Calculated properties

| formula | symmetry | functional | result |
|---|---|---|---|
| PtCuGa | P3m1 | DFT-r2SCAN | maximum ρλ over the transport axes 18.7 ×10⁻¹⁶ Ω m² |
| CaPd2GeSi | P4/nmm | DFT-r2SCAN | maximum ρλ over the transport axes 31.0 ×10⁻¹⁶ Ω m² |
| Ag3Au3Zn2 | Cmcm | DFT-r2SCAN | maximum ρλ over the transport axes 13.2 ×10⁻¹⁶ Ω m² |
| LaAu5Ga3 | Cmcm | DFT-r2SCAN | maximum ρλ over the transport axes 28.1 ×10⁻¹⁶ Ω m² |
| CoAl5 | I4/mcm | DFT-r2SCAN | maximum ρλ over the transport axes 45.2 ×10⁻¹⁶ Ω m² |
| ScGeTe3 | P2_1/m | r2SCAN+rVV10 | maximum ρλ over the transport axes 148 ×10⁻¹⁶ Ω m² |
| La6Ag5Ga | Immm | DFT-r2SCAN | maximum ρλ over the transport axes 21.6 ×10⁻¹⁶ Ω m² |
| V12Ge3P | Pmmm | DFT-r2SCAN | maximum ρλ over the transport axes 12.7 ×10⁻¹⁶ Ω m²; current spin polarisation P -1 % |
| Ni2Si (dinickel silicide) | P4/nmm | DFT-r2SCAN | maximum ρλ over the transport axes 32.6 ×10⁻¹⁶ Ω m² |
| Ba3Zn9In2 | Immm | DFT-r2SCAN | maximum ρλ over the transport axes 33.3 ×10⁻¹⁶ Ω m² |
| Ba7Pd4Pt | Cm | DFT-r2SCAN | maximum ρλ over the transport axes 51.2 ×10⁻¹⁶ Ω m² |
| Sc5Ir4Pd | P4/mmm | DFT-r2SCAN | maximum ρλ over the transport axes 33.7 ×10⁻¹⁶ Ω m² |